With optB86b-vdW, we obtain for Zr2GeAsTe2 in P-4m2, No. 115 an elongation of the equilibrium crystal shape of 1, a flatness of the equilibrium crystal habit of 4.34, a fractional area of the dominant set of symmetry-equivalent faces on the Wulff polyhedron of 64 %, an area-weighted mean surface energy from the Wulff construction of 0.51 J/m², a formation energy E_f of 5 nm NPs of -0.740 eV/atom and a Wulff crystal sphericity of 0.66.

Calculations on ZrZnAl2 in P4/mmm with DFT-r2SCAN yield a formation enthalpy of -0.5 eV/atom.